DFT (PBEsol) run on LaIrGa3 (I4mm, No. 107) finished: min. optical phonon freq. at Γ (imag. as negative) = 61.80 cm⁻¹, phonon resistivity ρph perpendicular to c at room temperature = 28.31 μΩ-cm, c-axis resistivity due to electron-phonon scattering at room temperature = 54.75 μΩ-cm, electron-phonon mass enhancement parameter λ = 0.721, mean free path of electrons at room temperature = 4.269 nm
revTPSS run on ordered SnPbS0.5Se1.5 (R3m, No. 160) finished: V/N = 27.2 Å³/atom
PET-OMat-S (machine-learned potential) run on TiGe3C4 (R3m, No. 160) finished: B0 = 158 GPa
PET-OMAD-S (machine-learned potential) run on Ti2WAl3 (P-3m1, No. 164) finished: B0 = 133 GPa
HSE06+BSE run on BaCdO2 (P3121, No. 152), keeping the BaZnO2 lattice finished: BSE refractive index at 589 nm = 2.270
DFT (PBEsol) run on NaHClF (Pmn21, No. 31) finished: static dielectric constant κ = 5.6
PBEsol+U+SOC run on EuPdGe3 (I4mm, No. 107) (remark: doubtful) finished: electronic DOS in a window of about ±0.2 eV centered on the Fermi energy = 0.346 states/eV per atom
DFT-LDA run on CaRu2GeAs (I4mm, No. 107), (100) in-plane biaxial strain of +1% finished: electronic DOS in a window of about ±0.2 eV centered on the Fermi energy = 0.549 states/eV per atom